{"compound": "h-BN", "space_group": "P63/mmc", "system": "O on N's site next to Si on B's site, at the measured lattice, charge +1, spin 1/2, about Cs symmetry, nucleus: B with 3 N at 1.44 to 1.45 Å, 3.21 Å from the atom with the most spin, mean of 2 alike", "method": "r2SCAN on HSE06 geometries", "remark": "in a test radical the isotropic part was over 25% off the all-electron value", "¹¹B Fermi contact term A_iso [MHz]": -1.71, "dipolar hyperfine coupling T of ¹¹B (A∥ = a_iso + 2T) [MHz]": 1.08}